{"formula": "BaCaTa2O6", "sg": "No. 123", "case": "neutral interstitial F, 30-atom simulation cell", "xc": "HSE06", "density of states within about 0.4 eV of the Fermi level [states/eV per atom]": 0.188}
{"formula": "BaAl2S2Se2", "sg": "No. 66", "xc": "r2SCAN", "bulk modulus [GPa]": 34}
{"formula": "Ag7Sn", "sg": "No. 225", "case": "Pb-for-Sn substitution, 1-in-4 replacement", "xc": "r²SCAN+SOC", "substitution energy [eV]": 0.45}
{"formula": "HfZrTi2S8", "case": "Sb-for-Ti substitution in a sheet, 1-in-6 replacement", "xc": "HSE06", "remark": "doubtful: it includes the strain energy of another functional's geometry", "substitution energy [eV]": 4.32}
{"formula": "(10-10) Mg4Au3As surface", "sg": "No. 166", "case": "5.3 Å slab", "xc": "HSE06", "calculated band gap [eV]": 0.00}
{"formula": "Zr2MoAu", "sg": "P4/mmm", "case": "(110) surface, 7.2 Å film", "xc": "HSE03+SOC", "remark": "doubtful: it includes the strain energy of another functional's geometry", "surface energy [J/m²]": 1.93}
{"formula": "ScZr3Ru4", "sg": "No. 166", "xc": "PBEsol", "elastic constant C33 [GPa]": 285.6, "elastic constant C44 [GPa]": 105.1, "Poisson's ratio (Hill average)": 0.299, "longitudinal speed of sound in a polycrystal [km/s]": 5.839, "transverse speed of sound in a polycrystal [km/s]": 3.124, "elastic Debye temperature [K]": 406.9}
{"formula": "Mg2LaZn3", "sg": "No. 191", "case": "Cu-for-Mg substitution, 1-in-12 replacement", "xc": "HSE06", "density of states within about 0.4 eV of the Fermi level [states/eV per atom]": 0.369}
{"formula": "nine-layer rhombohedral BaRuO3", "case": "Co-for-Ru substitution (site 1 of 2), x_Co = 16.7%", "xc": "r2SCAN", "lattice constant a [Å]": 5.744, "lattice constant c [Å]": 21.49, "mean distance from the doped site to its 6 nearest neighbours [Å]": 1.913, "change in volume per atom [%]": -0.565}
{"formula": "RhPd12Ag3", "sg": "No. 123", "case": "neutral Pd-site vacancy (site 3 of 5), 32-atom simulation cell", "xc": "r2SCAN", "mean outward shift of the defect site's first shell of neighbours [Å]": -0.017, "largest shift of a host atom [Å]": 0.032}
{"formula": "TaNb2Ge6", "sg": "No. 21", "xc": "WC", "volume [Å³ per atom]": 15.9}
{"formula": "ScIrGa2", "case": "(110) film, about 8 Å thick (on the ordered crystal's own axes), with Hf for the outermost Sc", "xc": "HSE06", "calculated band gap [eV]": 0.00}
{"formula": "(010) Ta3O7F surface", "sg": "No. 65", "case": "10.7 Å slab", "xc": "HISS", "electron affinity [eV]": 2.56}
{"formula": "Ti3Ta4NbC4", "sg": "No. 156", "xc": "HSE06", "density of states within about 0.4 eV of the Fermi level [states/eV per atom]": 0.445}
{"formula": "(001) In2VO5 surface", "sg": "No. 63", "case": "5.1 Å slab", "xc": "HSE06", "remark": "doubtful", "electron affinity [eV]": 3.13}
{"formula": "BaCu2O4", "sg": "No. 88", "case": "Cl-for-O substitution, 1-in-16 replacement", "xc": "r2SCAN", "lattice constant a [Å]": 6.358, "lattice constant c [Å]": 9.626, "mean distance from the doped site to its 2 nearest neighbours [Å]": 2.200, "change in volume per atom [%]": 4.155}